## Al$_{5}$GaTe$_{3}$Se$_{3}$, two-dimensional structure
rSCAN results
remark: doubtful: it includes the strain energy of another functional's geometry
enthalpy of formation: -0.64 eV per atom

## MnFeCo (space group Fmm2)
DFT-PBE results
enthalpy of formation: 0.09 eV per atom

## Bi$_{4}$Sb$_{2}$Te$_{3}$S$_{6}$, two-dimensional structure
PET-OMAD-S (machine-learned potential) results
enthalpy of formation: -0.25 eV per atom

## ordered MoS$_{1.5}$Se$_{0.5}$ (space group Pm), two-dimensional structure, 1-layer
rVV10 results
enthalpy of formation: -0.79 eV per atom

## ScGe$_{2}$SbSe$_{5}$ (space group P3m1)
DFT (r2SCAN) results
remark: doubtful: it includes the strain energy of another functional's geometry
enthalpy of formation: -0.66 eV per atom

## C40 TaSi2 (space group P6222)
DFT-PBEsol results
remark: doubtful: it includes the strain energy of another functional's geometry
enthalpy of formation: -0.57 eV per atom
experiment: formation enthalpy -28.5 kcal/mol (hexagonal, 298 K)

## CaZn$_{2}$Sb$_{2}$ (space group P$\bar{3}$m1)
PET-OMat-S (machine-learned potential) results
enthalpy of formation: -0.44 eV per atom

## HfSn$_{2}$S$_{5}$Se (space group Cm), two-dimensional structure, 1-layer
r2SCAN+D3(BJ)+SOC results
remark: doubtful: it includes the strain energy of another functional's geometry
enthalpy of formation: -0.87 eV per atom

## YSc$_{3}$O$_{6}$ (space group R3)
DFT-PBEsol results
enthalpy of formation: -3.58 eV per atom

## calcium acetylide (space group Cmcm)
DFT-PBE results
enthalpy of formation: -0.07 eV per atom
experiment: CaC2 (α): formation enthalpy -62.8 kJ/mol (298 K)

## Hf$_{2}$ZrPtS$_{8}$ (space group P$\bar{1}$)
DFT (LDA) results
enthalpy of formation: -1.40 eV per atom

## TiNbRu2 (space group Fm-3m)
WC results
remark: doubtful: it includes the strain energy of another functional's geometry
enthalpy of formation: -0.46 eV per atom

## Ta2WPtSi3Ge (space group Pm)
PET-OMat-S (machine-learned potential) results
enthalpy of formation: -0.17 eV per atom

## LiCuAl$_{10}$O$_{16}$ (space group P2/m)
SevenNet-0 (machine-learned potential) results
enthalpy of formation: -2.83 eV per atom

## In9Al2GaN12 (space group P31m)
PET-OMat-S (machine-learned potential) results
enthalpy of formation: -0.19 eV per atom

## Hf$_{4}$S$_{4}$Te$_{3}$Se (space group P1)
PBE+D3(BJ) results
remark: doubtful: it relaxed to a cell whose proportions differ from the given one's by over 8%
enthalpy of formation: -1.31 eV per atom

## α-Bi$_{2}$Pd
DFT-PBE results
enthalpy of formation: -0.24 eV per atom

## Sb$_{2}$Ge$_{3}$O$_{9}$ (space group P6$_{3}$/m), two-dimensional structure, 1-layer
PBEsol+D3(BJ) results
remark: doubtful: it includes the strain energy of another functional's geometry
enthalpy of formation: -1.40 eV per atom

## B11 ZrAg (space group P4/nmm)
DFT-PBEsol results
enthalpy of formation: -0.16 eV per atom

## Li$_{2}$TaNbO$_{6}$ (space group R3)
rSCAN results
remark: doubtful: it includes the strain energy of another functional's geometry
enthalpy of formation: -2.85 eV per atom

## Al$_{3}$GaAs$_{2}$Sb$_{2}$ (space group P3m1)
DFT-PBEsol results
enthalpy of formation: -0.21 eV per atom

## SrAl$_{4}$ (space group I4/mmm)
RPBE results
remark: doubtful: it includes the strain energy of another functional's geometry
enthalpy of formation: -0.22 eV per atom

## HfVS$_{4}$ (space group C2/m), two-dimensional structure, 1-layer
r2SCAN+D3(BJ) results
remark: doubtful: it includes the strain energy of another functional's geometry
enthalpy of formation: -1.34 eV per atom

## Rb$_{2}$H$_{4}$ZnCdO$_{2}$I$_{6}$ (space group P1)
DFT-PBEsol results
enthalpy of formation: -1.12 eV per atom